Simulation summary

Ga3AlN4 (space group R3m), -0.8% uniaxial strain along [11-20]
functional: PET-OMat-S (machine-learned potential)
mean atomic volume: 11.4 Å^3/atom

Ba3MgN2O (space group #123)
functional: PBEsol
mean atomic volume: 22.3 Å^3/atom

TiRh2Sn (space group Fmmm)
functional: PBEsol
mean atomic volume: 15.3 Å^3/atom

BaV2F6 (space group P-31m)
functional: WC
remark: not the ground state
mean atomic volume: 16.1 Å^3/atom

ZrTiTe4 (space group P2/m), at 1.5 GPa
functional: optB88-vdW
mean atomic volume: 28.8 Å^3/atom

Ag3Te2 (space group P4mm)
functional: PBEsol
mean atomic volume: 23.7 Å^3/atom

CuSc2O (space group #160), +3% biaxial strain in the (0001) plane
functional: SevenNet-0 (machine-learned potential)
mean atomic volume: 14.5 Å^3/atom

TiAu4 (space group #87), +1.5% uniaxial strain along [100]
functional: EAM (force field)
mean atomic volume: 17.4 Å^3/atom

Rb2NaGaI4 (space group #10), at 4 GPa
functional: r2SCAN
mean atomic volume: 35.2 Å^3/atom

ordered Ga0.75Al0.25As0.5Sb0.5 (space group #25)
functional: LDA
mean atomic volume: 25.0 Å^3/atom

VWMoRu (space group #216)
functional: PBEsol
mean atomic volume: 14.4 Å^3/atom

BaInO6I (space group #149)
functional: GAM
mean atomic volume: 16.7 Å^3/atom